α-cristobalite SiO2(101) with 4.9 single silanols per nm², C atom (in C3H9OSi; bonded to 3 H and O) of the adsorbed product of the step O-SiMe3* + H2O2 → O-SiMe2(OMe)* + H2O (earlier: SiMe3(NMe2) binds at O-H and loses NMe2 as HNMe2), coverage 0.61 per nm²; HSE06 ΔSCF on r²SCAN+rVV10 geometries (remark: not checked against measurements; the product may have lower forms); ΔBE(C 1s) vs. C bonded to 3 H and 1 Si in Me3SiNMe2(g): 2.53 eV
amorphous Al₂O₃ surface at a coverage of 7.2 F atoms per nm², C atom (bonded to 2 H, C and S) of intact adsorbed EtSH, coverage 0.90 per nm²; r²SCAN ΔSCF on r²SCAN+rVV10 geometries (remark: not checked against measurements; one small patch, and a learned potential made the glass; the surface is metastable, as it has a lower form; a bond of the surface opens); core-level C 1s binding-energy shift (relative to C bonded to 2 H, C and S in gaseous EtSH): 0.68 eV; initial-state part of the C 1s shift (relative to C bonded to 2 H, C and S in gaseous EtSH): 1.51 eV; final-state (screening) part of the C 1s shift (relative to C bonded to 2 H, C and S in gaseous EtSH): -0.83 eV
clean Si(100)-p(2×2) surface with asymmetric dimers, C atom (bonded to 3 H and Si; one of 3 alike) of intact adsorbed SiMe3(OMe), coverage 0.85 per nm²; PBEsol ΔSCF on r²SCAN+rVV10 geometries (remark: not checked against measurements; at best metastable, as a reacted form is lower); core-level C 1s binding-energy shift (relative to C bonded to 3 H and Si in gaseous SiMe3(OMe)): -0.27 eV
clean (1̄11) face of HfO₂ in the monoclinic phase, C atom (in C5H7O2; bonded to O and 2 C; one of 2 alike) of reacted acetylacetone (enol) (split into C5H7O2 (on Hf) and H (on O)), coverage 0.76 per nm²; HSE06 ΔSCF on r²SCAN+rVV10 geometries (remark: not checked against measurements; other products may be lower; less sure, as electrons probably drifted into a level that the hole pulls down); C 1s core-electron binding energy shift (ΔCEBE) relative to C attached to O and 2 C in gas-phase 2,4-pentanedione, with bond lengths to heavy atoms of 1.31, 1.38 and 1.49 Å: -0.49 eV
clean (110) surface of molybdenum, C atom (in C8H13Pt; bonded to 3 H and Pt, and to 2 Mo of the surface) of the adsorbed product of the step Pt(MeCp)Me3 → Pt(MeCp)Me2* + Me*, coverage 0.89 per nm²; PBEsol ΔSCF on r²SCAN+rVV10 geometries (remark: not checked against measurements; the product may have lower forms); C 1s XPS chemical shift vs. C bonded to 3 H and Pt in gas-phase (MeCp)PtMe3 (adsorbate-free surface work function added): -0.67 eV
H-covered Ru(0001) (θ = 1 ML, fcc sites), C atom (in C2H7N, which has no bond to the surface; bonded to 3 H and N; one of 2 alike) of reacted Sn(NMe2)4 (split into C6H18N3Sn (on Ru) and C2H7N (with H from the slab, with no bond to the surface)), coverage 0.99 per nm²; r²SCAN ΔSCF on r²SCAN+rVV10 geometries (remark: not checked against measurements; other products may be lower; a charge-transfer final state, so the main line may lie higher); ΔBE(C 1s) relative to C bound to 3 H and N in TDMASn vapor after adding the pre-adsorption work function φ: -0.59 eV; final-state (screening) part of the C 1s shift (relative to C bonded to 3 H and N in gaseous Sn(NMe2)4, after adding the adsorbate-free surface's work function): -1.55 eV